First-principles data

According to r2SCAN+rVV10, α-In2Se3-prototype monolayer AlInSeTe2 (top to bottom Te-In-Se-Al-Te) (the polar form is the one with its fourfold metal below, uniform polarization reversal at fixed lattice, starting with the fourfold metal below and sixfold above, s is the path length over all atoms) (remark: not checked against measurements) has a height of the middle anion above the metals' mean at s = 0.36 Å of 0.31 angstrom, a height of the middle anion above the metals' mean at s = 0.7 Å of 0.28 angstrom, a height of the middle anion above the metals' mean at s = 1.05 Å of 0.22 angstrom, a height of the middle anion above the metals' mean at s = 1.4 Å of 0.15 angstrom, a height of the middle anion above the metals' mean at s = 1.74 Å of 0.07 angstrom and a height of the middle anion above the metals' mean at s = 2.1 Å of -0.02 angstrom.